Relaxed structures from a DFT study of an As vacancy near the interface of HfO2 on GaAs(110)

They can include metastable forms and reference structures, such as a clean host or a free molecule. Learned potentials proposed many of the starting structures, and made any amorphous part.

A periodic cell (As47Ga48H4Hf39O78, charge -1), relaxed in r2SCAN:
216
Lattice="11.3358 0 0 0 12.0234 0 -0.0142 0.5917 27.5038" pbc="T T T"
As 7.052 0.118 0.004
Ga 8.205 2.284 0.105
As 1.256 0.115 0.286
As 6.891 4.387 0.283
Ga 2.844 2.055 0.43
As 1.335 4.045 0.436
Ga 8.696 10.381 0.492
Ga 8.505 6.169 0.633
Ga 2.658 10.16 0.575
As 1.281 8.091 0.713
As 7.34 8.324 0.654
Ga 2.623 6.042 0.798
Ga 5.853 0.181 2.213
As 9.821 2.18 2.189
Ga 0.029 0.231 2.383
As 4.309 2.119 2.411
Ga 5.665 4.18 2.416
As 4.31 10.239 2.383
Ga 11.323 4.084 2.463
As 4.319 6.211 2.501
Ga 5.704 8.239 2.51
As 9.964 6.139 2.559
As 9.97 10.253 2.563
Ga 11.264 8.203 2.706
Ga 8.526 2.151 4.304
As 1.448 0.206 4.396
As 7.094 0.157 4.36
Ga 2.935 2.154 4.443
As 1.476 4.147 4.418
As 7.094 4.147 4.416
Ga 2.881 10.23 4.434
Ga 8.493 6.148 4.508
Ga 2.87 6.185 4.499
As 7.118 8.187 4.497
Ga 8.512 10.21 4.523
As 1.471 8.2 4.571
As 9.932 2.161 6.334
Ga 5.719 0.148 6.397
Ga 0.033 0.167 6.408
Ga 0.041 4.151 6.415
Ga 5.703 4.17 6.445
As 4.319 2.157 6.453
As 4.303 6.185 6.492
As 9.94 6.158 6.48
Ga 5.709 8.211 6.497
As 4.27 10.195 6.472
As 9.957 10.185 6.509
Ga 0.027 8.176 6.561
Ga 2.903 2.11 8.442
Ga 8.503 2.155 8.35
As 1.483 4.129 8.388
As 1.442 12.178 8.392
As 7.12 12.152 8.409
As 7.076 4.147 8.47
Ga 2.87 6.145 8.495
Ga 8.5 6.177 8.481
As 1.474 8.16 8.536
As 7.136 8.229 8.497
Ga 2.859 10.189 8.521
Ga 8.641 10.218 8.595
As 9.973 2.185 10.287
Ga 0.043 4.186 10.358
As 10.017 6.204 10.401
Ga 5.66 12.118 10.388
Ga 5.564 4.054 10.454
As 4.286 6.137 10.506
Ga 5.649 8.202 10.461
Ga 0.313 0.388 10.572
As 4.146 2.014 10.554
Ga 0.12 8.212 10.591
As 4.176 10.168 10.616
As 10.161 10.302 10.608
Ga 2.101 1.494 12.062
Ga 8.563 2.098 12.258
As 1.483 3.962 12.31
As 7.135 4.08 12.341
Ga 8.508 6.145 12.298
As 7.191 12.107 12.287
As 7.162 8.144 12.359
Ga 8.626 10.143 12.544
Ga 2.932 5.969 12.566
As 1.549 8.038 12.63
Ga 3.059 9.998 12.948
As 2.394 12.136 14.103
As 10.127 2.189 14.167
Ga 0.014 4.41 14.151
Ga 5.864 12.082 14.302
Ga 5.903 4.37 14.392
As 9.723 6.157 14.385
Ga 5.952 7.737 14.432
Ga 11.219 8.124 14.42
As 4.206 5.973 14.704
As 9.928 10.149 14.667
Ga 0.024 12.145 14.739
As 4.607 9.716 14.774
H 9.103 2.094 15.288
H 7.18 7.104 15.299
O 1.169 5.038 15.432
O 7.279 11.557 15.475
O 6.993 4.168 15.907
O 0.366 7.982 16.35
Hf 4.224 11.974 16.464
O 11.271 0.778 16.617
Hf 8.262 5.713 16.676
Hf 1.507 6.249 16.848
O 5.864 1.225 17.169
O 8.583 7.98 17.215
O 3.029 1.303 17.337
O 8.982 3.856 17.269
Hf 10.19 9.126 17.303
Hf 7.197 11.636 17.351
O 6.467 6.312 17.485
O 2.636 10.809 17.471
Hf 6.904 2.9 17.578
O 3.201 7.493 17.613
Hf 10.324 2.395 17.693
O 2.852 4.927 17.738
O 5.336 10.617 17.665
O 8.502 1.368 17.844
O 5.066 3.783 17.849
O 8.949 10.693 17.863
Hf 4.588 5.962 18.044
O 0.19 5.512 18.067
Hf 1.237 12.249 18.058
O 1.043 2.518 18.232
Hf 3.173 3.039 18.395
Hf 3.678 9.356 18.376
O 0.055 10.471 18.649
O 8.696 6.008 18.702
Hf 7.38 7.601 18.934
O 10.613 7.98 19.037
O 10.795 0.992 19.207
O 5.23 7.785 19.239
O 7.193 11.846 19.545
Hf 10.501 5.984 19.639
Hf 9.257 11.782 19.598
O 7.114 3.263 19.652
O 10.373 3.508 19.689
O 2.133 9.104 19.816
O 7.639 9.297 19.906
O 1.932 0.727 19.963
O 4.341 2.145 20.032
O 4.859 5.245 20
O 2.239 3.757 20.083
O 4.198 10.39 20.149
Hf 0.134 9.219 20.331
Hf 0.683 2.441 20.443
Hf 6.249 10.52 20.657
O 7.211 6.832 20.824
Hf 8.732 3.428 20.932
O 8.874 1.309 21.013
Hf 5.502 3.471 20.97
O 0.638 6.389 21.047
O 10.082 10.645 21.066
Hf 3.463 0.618 21.243
O 9.362 5.326 21.22
Hf 5.223 6.828 21.258
O 3.249 7.089 21.446
Hf 2.239 5.181 21.563
O 10.018 8.068 21.665
Hf 3.094 9.188 21.677
O 5.372 12.111 21.658
O 5.246 8.853 21.878
O 0.137 1.3 22.095
O 0.856 3.723 22.131
O 7.181 4.362 22.125
O 1.113 8.948 22.194
O 4.08 4.289 22.261
O 7.509 10.885 22.369
O 3.014 11.069 22.538
O 2.864 1.89 22.59
Hf 8.147 6.293 22.578
O 5.91 2.331 22.718
Hf 9.173 9.609 22.721
Hf 9.638 0.929 22.877
O 9.301 3.036 22.869
Hf 0.18 7.279 23.038
O 5.836 6.53 23.182
O 7.714 8.294 23.325
O 1.757 5.918 23.384
Hf 6.238 12.291 23.428
O 9.97 6.083 23.608
Hf 0.92 2.439 23.749
O 10.015 11.168 23.794
Hf 5.771 8.672 23.907
O 3.504 8.857 23.936
Hf 4.199 3.055 23.971
Hf 7.571 3.208 24.008
O 7.89 1.168 24.07
O 10.232 8.627 24.169
O 5.513 10.619 24.318
O 4.552 0.963 24.493
O 7.784 5.354 24.481
Hf 3.382 11.379 24.536
O 10.691 1.475 24.629
O 1.696 12.454 24.652
O 2.399 3.234 24.845
O 3.982 5.06 24.792
O 0.159 4.249 24.901
O 5.896 3.554 25.025
Hf 5.791 5.707 25.196
O 0.863 7.301 25.162
Hf 2.008 5.274 25.288
O 0.946 9.894 25.321
Hf 9.79 5.114 25.364
Hf 11.286 11.691 25.392
O 5.659 7.647 25.564
Hf 2.537 8.555 25.66
O 8.793 3.398 25.784
Hf 10.718 8.594 26.071
O 3.401 10.33 26.307
O 3.097 6.787 26.419
O 9.729 6.801 26.562
O 10 10.448 26.601
H 3.883 2.63 26.778
H 6.427 8.881 26.961

A periodic cell (As47Ga48H4Hf39O78, charge -1), relaxed in r2SCAN:
216
Lattice="11.3358 0 0 0 12.0234 0 -0.0142 0.5917 27.5038" pbc="T T T"
Ga 8.212 2.271 0.113
As 1.231 0.108 0.306
As 6.891 4.369 0.285
Ga 2.803 2.055 0.43
As 1.276 4.046 0.415
Ga 8.683 10.38 0.467
Ga 8.481 6.173 0.614
As 7.315 8.332 0.645
Ga 2.651 10.158 0.577
As 1.286 8.083 0.724
Ga 2.603 6.021 0.797
Ga 5.818 0.198 2.19
As 9.785 2.183 2.201
Ga 11.321 0.234 2.403
As 4.262 2.13 2.406
Ga 5.632 4.18 2.404
As 4.282 10.255 2.379
Ga 11.269 4.101 2.457
As 4.288 6.21 2.498
Ga 5.666 8.249 2.496
As 9.925 10.258 2.55
As 9.91 6.155 2.557
Ga 11.222 8.209 2.691
As 7.029 0.183 4.348
Ga 8.47 2.168 4.309
As 1.384 0.227 4.427
Ga 2.871 2.175 4.43
As 1.415 4.167 4.404
As 7.033 4.159 4.415
Ga 2.819 10.255 4.405
Ga 2.811 6.199 4.479
Ga 8.422 6.17 4.5
As 7.049 8.209 4.498
Ga 8.448 10.233 4.498
As 1.421 8.222 4.55
As 9.872 2.196 6.34
Ga 5.617 0.196 6.367
Ga 5.619 4.181 6.436
Ga 11.306 4.192 6.397
As 4.18 10.228 6.438
Ga 11.299 0.205 6.458
As 4.202 2.187 6.459
As 4.211 6.195 6.479
As 9.876 6.198 6.457
Ga 5.598 8.224 6.477
Ga 11.291 8.209 6.522
As 9.884 10.217 6.482
As 7.036 0.187 8.357
Ga 8.441 2.205 8.354
As 1.364 4.201 8.393
As 7.022 4.2 8.431
Ga 8.424 6.212 8.443
As 1.329 0.213 8.5
Ga 2.783 2.194 8.479
Ga 2.787 6.198 8.493
As 1.36 8.193 8.513
As 7.013 8.229 8.468
Ga 2.737 10.233 8.455
Ga 8.457 10.216 8.488
Ga 5.549 0.224 10.308
As 9.858 2.226 10.354
Ga 5.588 4.155 10.443
Ga 11.275 4.239 10.379
As 4.128 2.191 10.494
As 4.19 6.198 10.493
As 9.785 6.197 10.454
Ga 5.548 8.234 10.451
Ga 11.255 8.164 10.515
As 4.126 10.237 10.463
As 9.905 10.208 10.493
Ga 11.295 0.24 10.586
As 7.19 12.218 12.172
Ga 8.377 2.378 12.29
As 1.414 4.167 12.291
Ga 8.211 6.155 12.373
Ga 2.596 10.284 12.437
As 1.345 8.172 12.519
As 6.902 8.223 12.474
Ga 8.495 10.102 12.486
As 1.389 0.365 12.621
As 6.787 4.168 12.564
Ga 2.814 6.16 12.568
Ga 3.115 2.336 12.873
Ga 5.778 11.531 13.884
Ga 11.244 4.505 14.124
As 9.947 2.332 14.203
As 9.597 6.261 14.347
Ga 11.091 8.202 14.386
Ga 5.472 8.07 14.509
As 3.945 10.182 14.463
Ga 11.114 12.212 14.521
Ga 5.081 3.517 14.596
As 4.056 6.093 14.67
As 9.707 10.224 14.68
H 8.888 2.396 15.284
O 1.014 4.98 15.485
O 6.405 11.661 15.618
H 6.374 8.42 15.74
O 0.421 8.017 16.267
O 0.176 0.657 16.437
O 7.419 3.979 16.365
Hf 1.714 6.26 16.685
Hf 4.43 11.783 16.704
Hf 8.555 5.51 16.754
O 9.937 4.1 17.056
O 8.72 7.923 17.237
O 3.13 1.193 17.288
Hf 10.321 9.046 17.349
Hf 10.512 2.294 17.442
Hf 7.353 11.617 17.373
O 3.014 4.849 17.54
O 6.606 6.264 17.486
O 5.823 1.052 17.552
O 8.552 1.409 17.582
O 3.362 7.455 17.627
O 2.821 10.711 17.564
Hf 6.82 2.757 17.74
O 5.472 10.425 17.842
O 9.096 10.707 17.82
O 5.117 3.763 17.983
Hf 4.736 5.904 18.041
Hf 1.357 12.169 18.025
O 1.137 2.454 18.149
O 0.654 5.773 18.242
Hf 3.204 3.013 18.333
Hf 3.785 9.21 18.541
O 0.164 10.407 18.693
O 8.835 5.895 18.759
Hf 7.522 7.524 18.908
O 10.876 0.947 19.079
O 10.629 7.943 19.086
O 5.344 7.765 19.275
O 7.354 11.806 19.45
Hf 10.677 5.87 19.628
Hf 9.436 11.704 19.628
O 7.226 3.203 19.712
O 10.501 3.528 19.711
O 2.021 0.701 19.925
O 2.217 9.006 19.891
O 7.733 9.266 19.858
O 4.391 2.135 20.046
O 2.293 3.772 20.01
O 4.947 5.248 20.029
O 4.242 10.363 20.248
Hf 0.76 2.42 20.399
Hf 0.223 9.116 20.389
Hf 6.336 10.478 20.599
O 7.326 6.81 20.836
O 9.017 1.262 20.966
Hf 8.857 3.426 20.955
Hf 5.561 3.451 20.978
O 0.71 6.412 21.096
O 10.212 10.594 21.1
Hf 3.545 0.578 21.23
O 9.482 5.306 21.272
Hf 5.338 6.831 21.267
O 3.357 7.065 21.494
Hf 2.327 5.176 21.551
O 5.488 12.113 21.583
O 10.089 8.046 21.718
Hf 3.174 9.16 21.776
O 5.352 8.847 21.899
O 0.225 1.278 22.057
O 0.963 3.693 22.095
O 7.277 4.337 22.143
O 4.132 4.248 22.263
O 1.192 8.922 22.265
O 7.589 10.858 22.302
O 2.944 1.844 22.589
Hf 8.242 6.262 22.596
O 3.112 11.062 22.583
O 5.98 2.312 22.712
Hf 9.241 9.577 22.75
Hf 9.727 0.895 22.863
O 9.386 2.987 22.872
Hf 0.244 7.244 23.083
O 5.926 6.505 23.192
O 1.836 5.885 23.389
O 7.789 8.276 23.364
Hf 6.312 12.263 23.382
Hf 1.004 2.412 23.722
O 10.041 6.057 23.661
O 10.075 11.145 23.804
Hf 5.855 8.645 23.933
O 7.961 1.128 24.035
Hf 4.27 3.024 23.971
Hf 7.644 3.179 24.012
O 3.577 8.832 23.967
O 10.291 8.607 24.2
O 5.605 10.601 24.311
O 4.648 0.946 24.49
O 7.864 5.313 24.503
O 10.774 1.445 24.6
Hf 3.469 11.378 24.569
O 1.771 12.425 24.682
O 2.467 3.203 24.834
O 4.051 5.031 24.806
O 0.228 4.208 24.878
O 5.968 3.518 25.022
Hf 5.865 5.673 25.2
O 0.913 7.268 25.182
Hf 2.072 5.243 25.287
O 0.986 9.869 25.347
Hf 9.87 5.072 25.407
Hf 0.008 11.668 25.405
O 5.716 7.607 25.578
Hf 2.575 8.536 25.682
O 8.857 3.358 25.803
Hf 10.746 8.574 26.101
O 3.443 10.314 26.331
O 3.132 6.765 26.436
O 9.747 6.789 26.579
O 10.019 10.433 26.601
H 3.858 2.623 26.792
H 6.393 8.912 26.96
As 7.022 0.713 27.49

A periodic cell (As47Ga48H4Hf39O78, net moment 1 μB), relaxed in r2SCAN:
216
Lattice="11.3358 0 0 0 12.0234 0 -0.0142 0.5917 27.5038" pbc="T T T"
As 7.053 0.124 0.006
Ga 8.204 2.288 0.111
As 1.261 0.123 0.288
As 6.895 4.394 0.285
Ga 2.85 2.064 0.429
As 1.341 4.052 0.439
Ga 8.696 10.391 0.502
Ga 8.505 6.178 0.638
Ga 2.663 10.169 0.582
As 1.292 8.097 0.718
As 7.344 8.334 0.657
Ga 2.632 6.046 0.805
Ga 5.859 0.194 2.215
As 9.828 2.191 2.19
Ga 0.037 0.245 2.386
As 4.318 2.131 2.408
Ga 5.673 4.19 2.42
As 4.319 10.251 2.386
Ga 11.327 4.096 2.464
As 4.33 6.222 2.504
Ga 5.711 8.251 2.512
As 9.971 6.152 2.559
As 9.981 10.266 2.563
Ga 11.27 8.214 2.708
Ga 8.537 2.167 4.305
As 1.46 0.224 4.396
As 7.107 0.173 4.359
Ga 2.946 2.172 4.438
As 1.487 4.163 4.415
As 7.109 4.163 4.415
Ga 2.89 10.246 4.432
Ga 2.881 6.199 4.499
Ga 8.504 6.165 4.508
As 7.13 8.203 4.497
Ga 8.522 10.225 4.518
As 1.485 8.215 4.567
As 9.947 2.182 6.336
Ga 0.046 0.19 6.404
Ga 5.73 0.17 6.388
As 4.337 2.181 6.444
Ga 0.057 4.171 6.411
Ga 5.724 4.191 6.442
As 4.32 6.2 6.491
As 9.958 6.177 6.477
Ga 5.721 8.228 6.492
As 4.286 10.215 6.468
As 9.977 10.203 6.498
Ga 0.044 8.192 6.554
As 1.463 0.188 8.389
Ga 2.927 2.142 8.427
Ga 8.522 2.186 8.35
As 1.5 4.153 8.385
As 7.139 12.18 8.401
As 7.1 4.176 8.468
Ga 2.901 6.162 8.498
Ga 8.527 6.201 8.477
As 1.502 8.174 8.526
As 7.155 8.249 8.49
Ga 2.865 10.213 8.5
Ga 8.65 10.239 8.565
As 9.98 2.211 10.303
Ga 0.06 4.217 10.35
As 10.033 6.229 10.409
Ga 5.656 12.146 10.357
As 4.18 2.062 10.538
Ga 5.631 4.088 10.474
As 4.313 6.153 10.517
Ga 5.68 8.208 10.456
As 10.224 10.325 10.545
Ga 0.341 0.434 10.566
Ga 0.155 8.219 10.575
As 4.205 10.182 10.59
Ga 2.142 1.576 12.021
As 7.283 12.16 12.212
Ga 8.589 2.239 12.293
As 1.503 4.016 12.302
Ga 8.522 6.143 12.307
As 7.099 4.141 12.428
As 7.205 8.179 12.355
Ga 8.754 10.146 12.479
Ga 2.977 6.005 12.592
As 1.564 8.066 12.633
Ga 3.032 10.062 12.85
Ga 0.035 4.436 14.149
Ga 6.21 11.223 14.069
As 2.497 12.206 14.067
As 10.184 2.212 14.175
As 9.732 6.171 14.398
Ga 5.984 7.635 14.398
Ga 11.237 8.123 14.429
Ga 5.675 4.016 14.474
As 10.01 10.191 14.641
As 4.234 5.976 14.72
As 4.554 9.652 14.737
Ga 0.106 12.182 14.744
H 9.177 2.099 15.312
H 7.218 7.153 15.319
O 1.192 5.04 15.431
O 7.285 11.305 15.507
O 6.959 4.176 15.953
O 0.365 7.993 16.359
Hf 4.145 11.892 16.541
O 11.283 0.756 16.618
Hf 8.229 5.687 16.665
Hf 1.496 6.248 16.851
O 5.813 1.171 16.994
O 8.561 8.024 17.225
O 8.971 3.841 17.275
Hf 10.182 9.135 17.311
O 2.999 1.259 17.368
Hf 7.172 11.631 17.385
Hf 6.867 2.882 17.542
O 6.448 6.339 17.481
O 2.659 10.783 17.493
O 3.187 7.489 17.615
Hf 10.291 2.372 17.696
O 2.833 4.921 17.747
O 5.302 10.592 17.674
O 8.429 1.358 17.783
O 5.029 3.743 17.847
O 8.954 10.726 17.872
Hf 4.576 5.949 18.029
O 0.176 5.502 18.063
Hf 1.193 12.216 18.1
O 1.009 2.489 18.246
Hf 3.131 3.031 18.402
Hf 3.669 9.293 18.468
O 8.675 6.013 18.683
O 0.076 10.435 18.652
Hf 7.368 7.611 18.927
O 10.585 7.974 19.039
O 10.738 0.952 19.198
O 5.204 7.807 19.24
O 7.133 11.836 19.52
O 7.093 3.243 19.63
Hf 10.479 5.979 19.627
Hf 9.207 11.752 19.65
O 10.342 3.478 19.683
O 2.126 9.074 19.845
O 7.634 9.322 19.895
O 1.894 0.71 19.987
O 4.31 2.132 20.022
O 4.874 5.247 19.977
O 2.211 3.75 20.085
O 4.176 10.383 20.192
Hf 0.122 9.185 20.351
Hf 0.652 2.435 20.457
Hf 6.227 10.497 20.693
O 7.196 6.854 20.825
Hf 8.701 3.425 20.928
Hf 5.484 3.462 20.949
O 8.835 1.292 21.022
O 0.62 6.404 21.034
O 10.084 10.623 21.074
O 9.343 5.321 21.207
Hf 3.442 0.615 21.256
Hf 5.21 6.801 21.278
O 3.24 7.083 21.45
Hf 2.208 5.186 21.562
O 10.001 8.062 21.681
Hf 3.084 9.179 21.73
O 5.361 12.117 21.655
O 5.244 8.84 21.887
O 0.109 1.303 22.105
O 0.826 3.724 22.129
O 7.157 4.372 22.108
O 4.071 4.311 22.235
O 1.099 8.942 22.214
O 7.505 10.892 22.364
O 2.848 1.902 22.585
Hf 8.137 6.297 22.575
O 3.002 11.072 22.563
O 5.891 2.341 22.708
Hf 9.166 9.605 22.743
Hf 9.614 0.934 22.898
O 9.274 3.038 22.861
Hf 0.164 7.273 23.058
O 5.83 6.533 23.195
O 7.705 8.297 23.336
O 1.732 5.91 23.382
Hf 6.217 12.304 23.432
O 9.955 6.075 23.606
Hf 0.898 2.449 23.761
O 9.999 11.172 23.806
Hf 5.764 8.672 23.922
O 3.498 8.833 23.936
Hf 4.184 3.075 23.957
Hf 7.553 3.219 24.012
O 7.867 1.176 24.078
O 10.228 8.625 24.185
O 5.493 10.625 24.307
O 4.539 0.981 24.494
O 7.768 5.358 24.478
O 10.67 1.481 24.639
Hf 3.366 11.403 24.557
O 1.681 12.477 24.655
O 2.388 3.244 24.839
O 3.97 5.073 24.777
O 0.144 4.252 24.91
O 5.876 3.56 25.022
Hf 5.779 5.71 25.211
O 0.863 7.304 25.167
Hf 2 5.281 25.296
O 0.946 9.905 25.323
Hf 9.774 5.117 25.371
Hf 11.278 11.696 25.404
O 5.654 7.651 25.577
Hf 2.535 8.559 25.672
O 8.777 3.401 25.779
Hf 10.72 8.599 26.088
O 3.405 10.335 26.309
O 3.099 6.788 26.42
O 9.728 6.806 26.564
O 10.003 10.453 26.61
H 3.884 2.642 26.772
H 6.429 8.901 26.965

A periodic cell (As47Ga48H4Hf39O78, net moment 1 μB), relaxed in r2SCAN:
216
Lattice="11.3358 0 0 0 12.0234 0 -0.0142 0.5917 27.5038" pbc="T T T"
As 7.059 0.103 0
Ga 8.22 2.261 0.109
As 1.255 0.098 0.301
As 6.906 4.363 0.282
Ga 2.84 2.04 0.438
As 1.329 4.031 0.433
Ga 8.703 10.365 0.489
Ga 8.514 6.151 0.634
Ga 2.668 10.147 0.577
As 1.298 8.072 0.715
As 7.348 8.307 0.659
Ga 2.633 6.019 0.799
Ga 5.857 0.174 2.209
As 9.827 2.165 2.206
Ga 0.031 0.216 2.41
As 4.306 2.106 2.422
Ga 5.671 4.16 2.418
As 4.32 10.228 2.378
Ga 11.324 4.072 2.473
As 4.327 6.192 2.507
Ga 5.709 8.224 2.516
As 9.962 6.125 2.57
As 9.971 10.237 2.562
Ga 11.266 8.187 2.704
Ga 8.526 2.143 4.32
As 1.447 0.194 4.438
As 7.09 0.154 4.362
As 1.477 4.136 4.431
As 7.086 4.133 4.43
Ga 2.886 10.221 4.42
Ga 2.933 2.143 4.46
Ga 8.485 6.138 4.519
Ga 2.871 6.169 4.502
As 7.113 8.179 4.513
Ga 8.509 10.205 4.518
As 1.482 8.19 4.561
Ga 5.703 0.154 6.39
As 9.944 2.162 6.355
Ga 0.043 4.155 6.43
Ga 0.036 0.169 6.468
As 4.285 2.146 6.496
Ga 5.692 4.151 6.461
As 4.283 6.165 6.51
As 9.952 6.16 6.481
Ga 0.033 8.173 6.54
Ga 5.691 8.178 6.506
As 4.27 10.185 6.453
As 9.962 10.177 6.499
Ga 8.537 2.163 8.376
As 1.465 4.163 8.43
As 7.148 12.154 8.371
Ga 2.853 2.146 8.502
As 7.107 4.155 8.461
Ga 8.545 6.145 8.493
Ga 2.866 6.174 8.53
As 1.444 8.172 8.536
As 7.121 8.167 8.505
Ga 2.846 10.192 8.473
Ga 8.563 10.159 8.516
As 1.416 12.184 8.511
Ga 5.701 12.178 10.331
As 9.977 2.182 10.378
Ga 5.645 4.156 10.449
As 4.272 2.126 10.498
Ga 0.152 4.125 10.482
As 9.978 6.117 10.49
As 4.268 6.183 10.548
Ga 0.028 8.127 10.55
Ga 5.645 8.214 10.474
As 4.208 10.203 10.498
As 9.969 10.164 10.556
Ga 0.032 12.195 10.572
Ga 8.466 2.274 12.279
As 7.17 12.217 12.301
As 1.697 3.976 12.439
Ga 8.401 6.209 12.375
As 7.022 4.202 12.457
As 7.016 8.221 12.482
Ga 2.683 10.147 12.501
Ga 8.504 10.151 12.532
As 1.439 8.046 12.572
Ga 2.968 6.075 12.68
As 1.404 12.215 12.657
Ga 3.308 1.849 12.812
Ga 5.333 12.196 13.847
Ga 0.053 4.456 14.133
As 10.018 2.322 14.205
As 9.706 6.192 14.408
Ga 11.161 8.173 14.412
Ga 5.649 8.288 14.536
As 4.044 10.191 14.471
Ga 5.662 4.2 14.564
Ga 11.124 12.206 14.59
As 9.778 10.183 14.679
As 4.274 6.248 14.8
H 8.978 2.366 15.306
O 1.157 5.028 15.464
O 6.264 11.871 15.563
H 6.596 8.568 15.751
O 7.045 4.17 15.981
O 0.4 8.027 16.315
O 0.068 0.717 16.486
Hf 8.345 5.632 16.736
Hf 4.372 11.877 16.66
Hf 1.561 6.264 16.829
O 8.666 7.908 17.205
O 3.059 1.266 17.26
O 9.096 3.849 17.314
Hf 10.239 9.083 17.317
Hf 7.241 11.683 17.307
O 6.535 6.332 17.437
O 5.814 1.224 17.52
O 2.742 10.781 17.541
O 8.499 1.342 17.586
Hf 10.392 2.346 17.601
Hf 6.91 2.892 17.61
O 2.885 4.924 17.715
O 3.222 7.494 17.659
O 5.078 3.805 17.822
O 5.39 10.512 17.781
O 8.964 10.686 17.766
Hf 4.64 5.955 17.996
Hf 1.286 12.219 18.018
O 0.239 5.55 18.063
O 1.074 2.477 18.174
Hf 3.204 3.025 18.354
Hf 3.705 9.282 18.504
O 0.047 10.444 18.671
O 8.716 5.975 18.752
Hf 7.432 7.595 18.924
O 10.631 7.958 19.05
O 10.79 0.945 19.091
O 5.285 7.798 19.234
O 7.254 11.804 19.412
O 7.157 3.235 19.641
Hf 10.546 5.952 19.646
Hf 9.329 11.675 19.578
O 10.422 3.473 19.67
O 1.961 0.711 19.925
O 2.151 9.078 19.869
O 7.735 9.306 19.879
O 4.344 2.155 20.013
O 2.251 3.756 20.035
O 4.934 5.247 19.968
O 4.205 10.376 20.22
Hf 0.718 2.425 20.417
Hf 0.163 9.164 20.373
Hf 6.288 10.498 20.607
O 7.257 6.846 20.826
O 8.929 1.245 20.944
Hf 8.78 3.395 20.915
Hf 5.528 3.462 20.954
O 0.674 6.398 21.043
O 10.14 10.616 21.087
Hf 3.497 0.594 21.219
O 9.411 5.286 21.23
Hf 5.266 6.809 21.257
O 3.292 7.073 21.444
Hf 2.266 5.169 21.547
O 5.437 12.123 21.575
O 10.05 8.043 21.678
Hf 3.127 9.169 21.751
O 5.298 8.838 21.872
O 0.172 1.276 22.058
O 0.889 3.699 22.1
O 7.221 4.34 22.108
O 4.107 4.284 22.23
O 1.141 8.925 22.237
O 7.539 10.864 22.304
O 2.897 1.87 22.563
Hf 8.181 6.261 22.574
O 3.063 11.072 22.56
O 5.932 2.318 22.692
Hf 9.195 9.575 22.734
Hf 9.672 0.882 22.835
O 9.325 2.978 22.833
Hf 0.206 7.248 23.065
O 5.874 6.505 23.176
O 7.744 8.271 23.339
O 1.784 5.886 23.375
Hf 6.262 12.274 23.379
O 9.996 6.053 23.616
Hf 0.946 2.415 23.73
O 10.029 11.138 23.793
Hf 4.228 3.042 23.948
Hf 5.806 8.65 23.909
O 3.534 8.825 23.936
O 7.914 1.13 24.027
Hf 7.606 3.178 24
O 10.255 8.599 24.18
O 5.546 10.606 24.286
O 4.595 0.958 24.474
O 7.815 5.322 24.476
O 10.715 1.443 24.59
Hf 3.418 11.387 24.554
O 1.722 12.443 24.657
O 2.427 3.211 24.821
O 4.012 5.039 24.782
O 0.184 4.22 24.888
O 5.926 3.526 25.003
Hf 5.824 5.68 25.195
O 0.889 7.275 25.163
Hf 2.037 5.248 25.285
O 0.964 9.875 25.325
Hf 9.819 5.086 25.377
Hf 11.304 11.671 25.391
O 5.686 7.619 25.56
Hf 2.557 8.538 25.669
O 8.819 3.365 25.774
Hf 10.735 8.575 26.085
O 3.426 10.315 26.307
O 3.116 6.765 26.418
O 9.746 6.781 26.567
O 10.015 10.43 26.598
H 3.882 2.615 26.787
H 6.428 8.865 26.971
